reaction [Au(H2O)4]³⁺ + Cl⁻ ⇌ [AuCl(H2O)3]²⁺ + H2O in aqueous solution | ωB97M-V/SMD//B3LYP-D4 with 12 explicit outer waters plus a DLPNO-CCSD(T) correction found without them (remark: the same calculation in ωB97M-V/SMD missed its lab check; the method's mean absolute error on like measurements is 2.3 log units) | log10 of the binding constant at 25 °C: 12.5
[Co(NH3)5(H2O)]²⁺ + NH3 ⇌ [Co(NH3)6]²⁺ + H2O in water | PBE0-D3(BJ)/SMD//B3LYP-D4 with 12 explicit outer waters (remark: the same calculation in ωB97M-V/SMD missed its lab check; the method's mean absolute error on like measurements is 2.2 log units; a structure keeps a stray imaginary mode) | log10 of the binding constant at 25 °C: 0.1